Simulation summary

According to HISS, an O vacancy with 2 Al in place of 2 Hf beside it near the interface of amorphous HfO2 on amorphous InGaZnO4 (0.0 Å into the amorphous HfO2 from interface 1) (remark: one site in one model; shallow levels aren't counted; the defect moves or rebonds away from this site; includes a wider rearrangement of the stack) has an energetically favored charge state with the Fermi level at the top of the valence band of amorphous InGaZnO4 of 2 e and a thermodynamically stable charge state for EF at the a-InGaZnO4 CBM of 0.00 e.

According to r²SCAN+rVV10, tetragonal (P42/nmc) ZrO2 with Y on 3.12% of the cation sites and H on 1.56% of the anion sites (stress-free, one quasi-random Zr31YO63H cell) has an effective CN of H of 2.9 and an average length of bonds to H of 2.182 angstrom.

According to rev-vdW-DF2, the band of the bend of OH bonded to Si (the lower in wavenumber of 2 such; one mode per cell) at the reacting site after the step O-H* + SiMe3(NEt2) → O-SiMe2(NEt2)* + CH4 on α-cristobalite SiO2(101) surface with 4.9 single silanol groups per nm² (computational cell 1.6 nm² in area) (remark: such values missed their lab check in r2SCAN+rVV10; the product may have lower forms) has a harmonic wavenumber of 1041 cm-1.

At the RPBE//rev-vdW-DF2 level, the reaction Si2Cl6* → 2 SiCl3* on Co/Si-terminated CoSi(100) precovered with 1.3 iPr-amd per nm² (1.56 nm² cell, iPr-amd: N,N'-diisopropylacetamidinate) (remark: only an estimate, as no saddle converged; the clean surface's cell may differ in width) shows a transition-state energy relative to that on the clean surface, both referenced to the gas phase of 1.98 eV.

At the HSE06 ΔSCF on r²SCAN geometries level, an O atom (of a hydroxyl; neighbours Zn at 2.06 Å (which has 4 O), Zn at 2.07 Å (4 O), In at 2.18 Å (6 O); H at 0.979 Å; 0.98 Å from the defect) at interstitial H (charge +1; as a hydroxyl; nearest metals Zn at 2.3 Å, Zn at 2.5 Å, Zn at 2.5 Å, Zn at 2.5 Å and In at 2.6 Å) in amorphous ternary oxide containing indium and zinc in a mole ratio of 1 to 3 (remark: a learned potential made the glass; without the cell's charged background, about 0.2 eV higher per unit of positive charge) shows a ΔEB(O 1s) with respect to the pristine-film O average of 2.00 eV.

At the binary-encounter-Bethe (BEB) theory on Hartree-Fock orbitals with an ωB97M-V threshold level, gaseous BeS (name: beryllium monosulfide) (remark: this method missed its lab check) shows a peak electron-impact total ionization cross section (TICS) of 7.32 Å².

According to r²SCAN-D4/SMD//B3LYP-D4, the aq. reaction producing H2SO4 + SiH(GeH3)2(OGeH3) from S(O)2(OH)(OOH) + SiH(GeH3)3 (1 M undissociated species in pure water, implicit solvent only) (remark: checked against only a few measurements) has a free-energy change ΔG from reactants to products at 25 °C of -412.4 kJ/mol.

At the LAK on r²SCAN geometries level, an O atom (bonded to 2 In and 2 Ga; 2.63 Å from the defect) at an O vacancy holding one H (charge +1; as H on metal; the missing O was bonded to 3 Ga; nearest metals Ga at 1.7 Å, Ga at 2.0 Å, Ga at 2.3 Å, Ga at 3.3 Å and In at 3.5 Å) in amorphous In-Ga oxide (In:Ga = 1:1) (remark: such values missed their lab check; a learned potential made the glass) shows a ¹⁷O QCC (C_Q) of 2.69 MHz.

According to optB88-vdW on rev-vdW-DF2 geometries, an ordered monolayer of the thiol C12H10S (R-SH → RS* + H*, R = biphenyl-4-yl, H* on a surface anion) on uncoated rutile-phase SnO2(110) (2-molecule cell, 4.66 molecules/nm²) (remark: not checked against measurements; sensitive to the slab's thickness) has a SAM formation energy per molecule vs the unfunctionalized surface and gas-phase precursor (negative if exothermic) of -2.21 eV.

According to transition-state theory on HSE06-D3(BJ)//r²SCAN+rVV10 with a ωB97M-V cluster correction, the etch step (*Ge)SiBr3 + HF(g) → *GeH + SiBr3F(g) (HF breaking the last Si-Ge back bond) on Ge(111) surface with each topmost Ge atom bonded to one H atom (simulation box with 1.25 nm² in-plane area) (remark: r2SCAN+rVV10 missed its lab check on barriers) has a log10 of the reaction rate per free site in s⁻¹ from the gas phase at 1 Torr and 25 °C of -28.2, a log10 of the reaction rate per free site in s⁻¹ from the gas phase at 1 Torr and 250 °C of -15.0, a log10 of the reaction rate per free site in s⁻¹ from the gas phase at 1 Torr and 600 °C of -7.8, a log10 of the forward rate constant (s⁻¹) at 25 °C, starting from the adsorbed reactant of -22.0 and a log10 of the forward rate constant (s⁻¹) at 250 °C, starting from the adsorbed reactant of -7.8.

According to r²SCAN on HSE06 geometries, F(O)-F(O) in baddeleyite (zirconium oxide) (charge +1, spin 1/2, on the O site with 3 Zr at a mean 2.09 Å and the O site with 3 Zr at a mean 2.09 Å, about C1 symmetry, nucleus: F with 3 Zr at 2.20 to 2.29 Å and 1 O at 2.49 Å, part of the defect, 2.21 Å from the atom with the most spin) has an atomic spin population (Voronoi partitioning) of 0.012 electrons.

According to DD-PBE0 on HSE06 geometries, Y(La)-Sr(La) in hexagonal lanthanum(III) oxide (charge 0, spin 1/2, about C1 symmetry, nucleus: La with 7 O at 2.37 to 2.76 Å, 4.42 Å from the atom with the most spin) (remark: a lower, rearranged state exists; the isotropic part lacks core polarization) has an isotropic HFCC for lanthanum-139 of 8.03 MHz and an anisotropic HF constant b of ¹³⁹La (defined by A∥ = a + 2b) of 6.34 MHz.

At the r²SCAN+rVV10 level, antipolar Pbca-Hf0.25Zr0.75O2 with 12.5% of the host cations replaced by scandium and 3.12% of the oxygen sites left vacant to compensate (zero external stress, random alloy modelled by one Zr21Hf7Sc4O62 SQS) shows an effective CN of O of 3.4 and an average length of bonds to O of 2.137 angstrom.

At the RPBE//r²SCAN+rVV10 level, the reaction WF6 → WF5* + F* (dissociative adsorption) on pristine amorphous InGaZnO4 (simulation box cross-sectional area: 1.16 nm2) (remark: not checked against measurements; a surface atom is also pulled from its site; one patch of a glass that a learned potential made) shows an energy of reaction from the separated reactants to the product, minimized over the sites tried of -1.44 eV.

At the transition-state theory with Eckart tunneling on r²SCAN-D4//ωB97X-D3(BJ) level, the vapor-phase conversion of Pt(CH3)2(CO)2 and N2O to PtO(CH3)2(CO)2 and N2 via oxygen transfer (remark: the same calculation in ωB97M-V missed its lab check on rates; a far lower saddle may exist) shows a log10 of the high-pressure-limit rate constant (cm³ molecule⁻¹ s⁻¹) at 100 °C of -43.6, a log10 of the high-pressure-limit rate constant (cm³ molecule⁻¹ s⁻¹) at 200 °C of -37.0, a log10 of the high-pressure-limit rate constant (cm³ molecule⁻¹ s⁻¹) at 300 °C of -32.8 and a log10 of the high-pressure-limit rate constant (cm³ molecule⁻¹ s⁻¹) at 400 °C of -29.7.

At the rev-vdW-DF2 level, the reaction Ru(CH2C(CH)CH2)(CO)3* → Ru(CO)3* + CH2C(CH)CH2* on Ru(0001) precovered with 12.6 O per nm² (slab area 1.59 × 10⁻¹⁴ cm² per cell) (remark: the barrier may be too high, as the path starts above the reactants' lowest state) shows a length of the breaking Ru-C bond in the transition state of 3.20 angstrom, a rigid-slab imaginary frequency at the first-order saddle point, given as a positive number of 32 cm-1, a net Bader charge of the adsorbate at the transition state of 0.50 e and a ZPE correction to Ea,fwd of -0.01 eV.

According to DD-PBE0 on r²SCAN geometries, an excess Ir atom in non-crystalline Zr2Al2O7 (-1 charge state, Fermi level at the middle of the gap, averaged over supercells using the most stable site in each) (remark: not checked against measurements; a learned potential made the glass) has a formation energy with μ_Ir set to the energy of an isolated Ir atom of -1.77 eV.

According to HSE06+D3(BJ), an S vacancy with added N near the interface of amorphous HfO2 on monolayer WS2 (1.5 Å into the monolayer WS2 from interface 1) (remark: one site in one model) has a net spin magnetic moment in charge state -1 of 0.00 μ_B, a nearest-neighbor distance of the N atom, to W, charge state -1 of 2.010 angstrom and a Q(N) from IAO analysis, charge state -1 of -0.75 e.

At the r²SCAN-D4/SMD//B3LYP-D4 level, Ge-O bond breaking in the cluster Ge(GeH3)(OH)2-OGeH3, modelling the native oxide of germanium, by H3PO4 in aqueous solution (3 additional explicit water molecules, 1 M etchant, associative mechanism) (remark: this method missed its lab check) shows a reactant-complex free energy at 25 °C, referenced to the free reactants of -1.5 kJ/mol, a ΔG‡(TS1) vs. separated reactants (Ge–O formation + H transfer, 25 °C) of 39.6 kJ/mol, a Gibbs free energy change for forming the intermediate adduct from the separated reactants at 25 °C of 26.9 kJ/mol and a free energy of the product complex with respect to the isolated reactants at 25 °C of 11.2 kJ/mol.

At the DFT-r2SCAN level, an O atom (bonded to 2 In, 1 Ga and 1 Zn; 3.98 Å from the defect) at interstitial H (charge +1; as a hydroxyl; nearest metals Ga at 2.2 Å, Ga at 2.4 Å, Zn at 2.5 Å, In at 3.0 Å and In at 3.0 Å) in amorphous In-Ga-Zn oxide (In:Ga:Zn = 3:2:1) (remark: such values missed their lab check; a learned potential made the glass) shows a ¹⁷O QCC (C_Q) of -2.50 MHz and an electric field gradient asymmetry parameter of 0.85.

At the HSE06 ΔSCF on r²SCAN+rVV10 geometries level, a surface Ti atom (bonded to 5 O, and to O of the adsorbate; 2.6 Å below the adsorbate-free surface's top heavy atom) beside reacted MoO2Cl2 (turned into Cl2FMoO2 (with F from the slab, on F and Ti)) on fluorinated anatase TiO2(101) bearing F at 5.2 terminal and 5.2 bridging sites per nm² (adsorption density 0.86 nm⁻²) (remark: its lab check passed, but had no case like this; other products may be lower; less sure for a transition metal in a compound) shows a titanium 2p3/2 core-electron binding energy shift (ΔCEBE) from the same level in the substrate of 0.11 eV.

At the RPBE at r²SCAN's lattice level, interstitial O in MgO [Fm-3m] (charge -2, Td symmetry, local vibrational mode: the only one, 3-fold degenerate) (remark: its lab check passed, but had no case like this) shows a harmonic wavenumber of 825 cm-1.

At the DD-PBE0 on HSE06 geometries level, a Ti(Hf) center in polar orthorhombic hafnium dioxide [Pca2_1, orthorhombic] (charge +1, spin 1/2, about C1 symmetry, nucleus: O with 3 Hf at 2.05 to 2.16 Å, 2.73 Å from the atom with the most spin) (remark: a lower, rearranged state exists; the electron may be partly the host's own) shows a ¹⁷O hyperfine coupling (Axx + Ayy + Azz)/3 of -5.25 MHz, a ¹⁷O anisotropic hfi parameter (A∥ − a)/2 of -6.39 MHz, a CQ(¹⁷O) of 0.98 MHz and an atomic spin population (Voronoi partitioning) of 0.036 electrons.

At the r²SCAN ΔSCF level, Au on Si's site next to Se on Si's site in diamond cubic Si [Fd-3m] (charge -1, atom: Au with 3 Si at 2.34 Å and 1 Se at 2.73 Å, part of the defect) (remark: such values missed their lab check, which had only other elements; the reference defect: the ground state's spin is unsure; one k-point can split like atoms by about 0.3 eV; the frozen core may make Au's shifts too large) shows an Au 4f initial-state CLS vs. Au_Si (q = -1) of -1.08 eV.

At the DFT-PBEsol level, W5Si3 [I4/mcm] (W5Si3-type structure, in tension along [110], other stresses relaxed) (remark: past the first instability in r2SCAN) shows a true stress at 12.5% elongation of 27.0 GPa, a true stress at 15% elongation of 27.7 GPa, a true stress at 17.5% elongation of 27.6 GPa and a true stress at 20% elongation of 26.8 GPa.

At the DFT-r2SCAN level, an O atom (bonded to 3 Ga and 1 Zn; to 3 Ga without the defect; 3.04 Å from the defect) at interstitial H (charge -1; as H on metal; nearest metals Ga at 1.5 Å, Ga at 2.6 Å, Ga at 2.6 Å, In at 2.9 Å and Zn at 3.2 Å) in amorphous In-Ga-Zn-O (In:Ga:Zn = 1:4:1) (remark: not checked against measurements; a learned potential made the glass; usually not the lowest form at this charge; includes a lasting rearrangement of the glass; without the cell's charged background, about 0.2 eV higher per unit of positive charge; with the core hole its sign may differ) shows an O 1s binding energy shift in the initial-state approximation, relative to the O mean in the pristine film of -0.08 eV and an initial-state O 1s core-level binding energy shift relative to the same atom in the defect-free structure of -0.28 eV.

At the r²SCAN+rVV10 level, h-BN-like ZnO with 8.33% Cd substitution on the cation sublattice, layers constrained to be planar (-3% biaxial strain relative to the wurtzite phase's (0001) plane, one Zn44Cd4O48 SQS cell) shows an effective CN of Zn of 3.4, an average length of bonds to Zn of 1.897 angstrom, an effective CN of Cd of 4.3, an average length of bonds to Cd of 2.186 angstrom, an effective CN of O of 3.2 and an average length of bonds to O of 1.903 angstrom.

According to RPBE on r²SCAN geometries, an Al(Pd) center in dipalladium silicide (Pd2Si) [P-62m, hexagonal] (lowest-energy inequivalent site, rich limits bounded by the elemental phases or spontaneous vacancy formation, competing compounds not considered) (remark: not checked against measurements) has a solution energy of Al under Pd-rich conditions, relative to bulk Al of 0.37 eV and a solution energy of Al under Si-rich conditions, relative to bulk Al of -0.62 eV.

According to DFT-HSE06, H(i)-Si(Al) in α-aluminium oxide (total magnetization (μB): 1 for q = -1, 0 for q = -2, metastable minimum for q = -2) (remark: such values missed their lab check) has a Franck–Condon energy EFC in final charge state -1, from the ground-state geometry of initial charge state -2 of 1.73 eV, a mean number of phonons emitted (Huang–Rhys factor) on relaxing in charge state -1 from the charge -2 geometry of 24, an effective harmonic phonon energy of the q = -1 potential energy curve in the -1/-2 configuration coordinate diagram of 67 meV, a Franck–Condon energy EFC in final charge state -2, from the ground-state geometry of initial charge state -1 of 1.69 eV, a mean number of phonons emitted (Huang–Rhys factor) on relaxing in charge state -2 from the charge -1 geometry of 24 and an effective harmonic phonon energy of the q = -2 potential energy curve in the -1/-2 configuration coordinate diagram of 65 meV.

At the DD-PBE0 on r²SCAN geometries level, an excess Ru atom in non-crystalline La2O3 (most stable site in each amorphous cell, cell-averaged) (remark: not checked against measurements; a learned potential made the glass) shows a transition level ε(4+/3+) measured from the VBM of 1.83 eV.

At the harmonic transition-state theory on rev-vdW-DF2 level, the reaction Ni(CH2CHCH2)(Cp)* → Ni(CH2CHCH2)* + (Cp)* on Ni/Si-terminated NiSi(111) precovered with 3.5 CH3 per nm² (slab area 1.16 × 10⁻¹⁴ cm² per cell) (remark: this method missed its lab check on clean surfaces' barriers; the layer rearranges into a higher form than its reference, and a lower one may exist; the barrier may be far too high, as the path may not begin at the reactant's lowest pose; may be too fast, as any rise to the separated fragments isn't counted) shows a log10(kf/s⁻¹) at 200 °C of 5.8, a log10(kf/s⁻¹) at 300 °C of 7.0 and a log10(kf/s⁻¹) at 400 °C of 7.8.

At the ωB97M-V//ωB97X-D3(BJ) level, gaseous SiF3(iPr-amd) (name: (N,N'-diisopropylacetamidinato)trifluorosilane) shows a proportion of N 2p character in the vertically ionised molecular orbital of 82 %, a proportion of C 2p character in the vertically ionised molecular orbital of 11 % and a r_rms (ionized orbital, vertical ionization) of 1.9 angstrom.